DFT results

| Formula | Space group | System | Method | Remark | Result |
|---|---|---|---|---|---|
| Mg4HfSiO8 | C2/m | +2% uniaxial strain along [010], other dimensions held | PET-OMAD-S (machine-learned potential) | - | E_strained − E_unstrained 3.110 meV/atom; uniaxial stress σ (positive in tension) 4.601 GPa |
| W3MoS3Se5 | Cm, No. 8 | biaxially strained by +0.8% in the (100) plane | PET-OMAD-S+D3(BJ) (machine-learned potential) | - | E_strained − E_unstrained 1.888 meV/atom; average in-plane stress (tensile positive) 2.111 GPa |
| zirconium(IV) sulfide (ZrS2) | - | 2D sheet, +1.5% uniaxial strain along the shortest lattice vector | PET-OMAD-S+D3(BJ) (machine-learned potential) | - | E_strained − E_unstrained 1.815 meV/atom; σ2D (uniaxial, tensile positive) 1.026 N/m |
| Pt4AlTlP3I3 | P3m1, No. 156 | -1.5% [0001] uniaxial strain | PBE | doubtful: it relaxed to a cell whose proportions differ from the given one's by over 8% | E_strained − E_unstrained 0.061 meV/atom; uniaxial stress σ (positive in tension) -0.185 GPa |
| dipotassium carbonate (K2CO3) | P63/mmc, No. 194 | +3% strain along [0001], no Poisson relaxation | PBE | - | E_strained − E_unstrained 0.805 meV/atom; uniaxial stress σ (positive in tension) 0.766 GPa |
| FeCo2Sn3 | Cmmm, No. 65 | -0.5% [100] uniaxial strain | PET-OMat-S (machine-learned potential) | - | E_strained − E_unstrained 0.134 meV/atom; uniaxial stress σ (positive in tension) -0.491 GPa |
| Ag5AuIn2 | C222 | +1.6% uniaxial strain along [010], other dimensions held | PET-OMat-S (machine-learned potential) | - | E_strained − E_unstrained 1.550 meV/atom; uniaxial stress σ (positive in tension) 1.573 GPa |
| ZrAs2 | Pnma | +6.75% shear strain between [100] and [010] | PET-MAD-S 1.6 (machine-learned potential) | - | E_strained − E_unstrained 23.76 meV/atom; stress in shear 5.825 GPa |
| NiO8Cl2 | - | 2D sheet, biaxial strain ε∥ = -0.5% | MACE-MPA-0 (machine-learned potential) | - | E_strained − E_unstrained 0.153 meV/atom; average in-plane stress (tensile positive) -0.266 N/m |
| FeCoPdAu | Pmmm, No. 47 | shear strain of +3% between the [001] and [100] directions | EAM (force field) | - | E_strained − E_unstrained 2.869 meV/atom; stress in shear 2.246 GPa |
| Al4SbPAs2 | Pm, No. 6 | biaxially strained by -2% in the (001) plane | PET-OMat-S (machine-learned potential) | - | E_strained − E_unstrained 8.861 meV/atom; average in-plane stress (tensile positive) -2.993 GPa |
| MgZn2O3 | Imm2, No. 44 | -2.4% [001] uniaxial strain | vdW-DF2 | - | E_strained − E_unstrained 1.359 meV/atom; uniaxial stress σ (positive in tension) -1.275 GPa |
| h-scandium mononitride | P63/mmc, No. 194 | -1% [0001] uniaxial strain | AM05 | doubtful: it includes the strain energy of another functional's geometry | E_strained − E_unstrained 2.047 meV/atom |
| HfPtS4 | P2/m, No. 10 | biaxially strained by +2.4% in the (100) plane | PBE+D3(BJ) | - | E_strained − E_unstrained 9.909 meV/atom; average in-plane stress (tensile positive) 3.341 GPa |
| ScInGa2O6 | P3m1, No. 156 | (0001)-plane biaxial strain: +1%, cell clamped out of plane | PET-OMat-S+D3(BJ) (machine-learned potential) | - | E_strained − E_unstrained 3.093 meV/atom; average in-plane stress (tensile positive) 4.117 GPa |
| InGaSeTe | Ima2, No. 46 | biaxially strained by +1.5% in the (001) plane | MACE-MPA-0 (machine-learned potential) | - | E_strained − E_unstrained 2.028 meV/atom; average in-plane stress (tensile positive) 0.714 GPa |